First-principles data

Calculations on KRuO2F in I41/a with r²SCANh yield a calculated lowest direct bandgap of 1.42 eV and a ρ_calc of 4.48 g/cm3.
With r²SCAN, we obtain for tetragonal La₂VO₅ in I4mm, #107 a calculated lowest direct bandgap of 1.07 eV.
Calculations on ArBeB2O3F2 in R32 with HSE yield a calculated lowest direct bandgap of 9.22 eV, a ρ_calc of 1.69 g/cm3 and an energy relative to the most stable decomposition products of 78 meV per atom.
With HSE, we obtain for triclinic TlSbS₂ a calculated lowest direct bandgap of 1.89 eV. When it is measured, the smallest direct gap is 1.69 eV (300 K, reflectivity).